According to DFT-r2SCAN, Ca2RhSi2 (space group C2/m) has a volume-normalised absorption cross-section of a small spherical particle in water over 400–700 nm of 18 μm²/μm³ and a volume-normalised absorption cross-section of a small spherical particle in water over 700–1350 nm of 7.2 μm²/μm³. According to DFT-r2SCAN, Sc2NiPt2 (space group Immm) has a volume-normalised absorption cross-section of a small spherical particle in water over 400–700 nm of 16 μm²/μm³ and a volume-normalised absorption cross-section of a small spherical particle in water over 700–1350 nm of 4.6 μm²/μm³. At the DFT-r2SCAN level, Mg5Rh4Pd (space group P4/mmm) shows a volume-normalised absorption cross-section of a small spherical particle in water over 400–700 nm of 25 μm²/μm³ and a volume-normalised absorption cross-section of a small spherical particle in water over 700–1350 nm of 5.8 μm²/μm³. At the DFT-r2SCAN level, BaAg6As2 (space group P4/mmm) shows a volume-normalised absorption cross-section of a small spherical particle in water over 400–700 nm of 18 μm²/μm³ and a volume-normalised absorption cross-section of a small spherical particle in water over 700–1350 nm of 8.9 μm²/μm³.